Crystal, Symmetry, Case, Method, Remark, Result
Fe₄Co, I4/mmm, -, DFT (r2SCAN), -, total magnetic moment per atom 2.48 μB per atom
Cs2Mg3SnP4, Cm, -, r²SCAN+rVV10, -, "κ_ph,a (300 K, r2SCAN BTE) 1.72 W/(m K); κ_L along b at 300 K (r2SCAN, phonon BTE) 3.63 W/(m K); lattice thermal conductivity κ_L in the c direction at 300 K from the phonon BTE with the r2SCAN functional 2.16 W/(m K); cutoff MFP giving half of the total lattice thermal conductivity at 300 K by the BTE with the r2SCAN meta-GGA 36.1 nm; lattice contribution to the thermal conductivity at 300 K (directional average, single isotope per element, r2SCAN + BTE) 2.52 W/(m K); four-phonon contribution to the total scattering rate of heat-carrying phonons at 300 K (BTE, r2SCAN) 8.7 %"
Sn2Te5, C2/m, -, HSEsol, -, computed bandgap energy 0.49 eV
La₂SiP, Cmcm, -, Boltzmann equation in r²SCAN, "without scattering by electrons; metallic, and in good metals electrons carry most of the heat; the lattice part leaves out scattering by electrons, so may be too high", "anisotropy factor κ_lat(max)/κ_lat(min) at T = 600 K from the BTE with the r2SCAN meta-GGA 2.92; κ_lat along the lowest-conductivity axis (T = 600 K, BTE, r²SCAN) 1.93 W/(m K); lattice thermal conductivity (κ_xx + κ_yy + κ_zz)/3 at 600 K in r2SCAN 4.26 W/(m K)"
CoCuAl₃, P3m1, "(101̄1) face, spin polarization neglected", DFT (r2SCAN), -, specific surface energy 1.77 J m⁻²
CdTe, P6₃mc, (112̄0) face, DFT (r2SCAN), -, specific surface energy 0.26 J m⁻²
ScV₅Ge₅, C2/m, -, DFT (r2SCAN), -, formation energy -0.48 eV atom⁻¹
Mg₃Nb₆O₁₁, P3̄m1, -, DFT (r2SCAN), -, high-frequency dielectric constant ε_∞ (r2SCAN) 6.80
Mo₂O₃, C2/m, -, DFT (r2SCAN), -, calculated density 7.30 g/cm3; decomposition energy ΔE_d (compound minus competing phases) 126 meV atom⁻¹; E_coh 5.73 eV atom⁻¹; electronic DOS g(E_F) 0.23 per eV per atom
Fe₃Pd, Fm3̄m, -, DFT-PBEsol, -, average current spin polarisation with electron–phonon scattering alone 95 %; maximum spin polarization of the phonon-limited current over all directions 95 %; magnitude of the average transport spin polarization (electron–phonon scattering only) 95 %; phonon-limited electrical resistivity at 300 K in the lowest-resistivity direction 4.18 μΩ-cm
Sr14Nb6O29, P1, -, the Bethe-Salpeter equation for an X-ray absorption spectrum (on r²SCAN's bands), -, BSE absorption cross-section at the first O K-edge peak 1.39 Mb
TiPN₃, C2/c, -, GW (G0W0 from r²SCAN), -, computed bandgap energy 1.64 eV